Calculated properties

| Compound | Symmetry | Theory | Result |
|---|---|---|---|
| Sr6N3Br2F | P-3m1, No. 164 | r2SCAN meta-GGA | theoretical band gap 2.10 eV |
| Ta8CN7 | Fm-3m, No. 225 | r2SCAN meta-GGA | shear modulus 135 GPa; Young's modulus 357 GPa; Poisson ratio 0.33; density 15.1 g/cm³; hydrostatic bulk modulus 344 GPa; universal anisotropy index 2.0 |
| NiTaCsS3 | P21/m, No. 11 | r2SCAN meta-GGA | volume 22.6 Å³/atom |
| Ti4CoSi | P4/mcc | r2SCAN meta-GGA | density 5.10 g/cm³ |